YbCs2Cl4 (100) surface [I4/mmm], 10.6 Å thick
functional: GGA-PBEsol
E_surf: 0.18 J/m2

Rb8SeSTe2 [P2/m]
functional: r²SCAN
theoretical density: 3.118 g/cm³
mean nearest-neighbor separation: 3.466 Å
lattice constant a: 10.09 Å
lattice parameter b: 5.827 Å
cell length c: 10.09 Å
conventional unit-cell parameter β: 109.5 °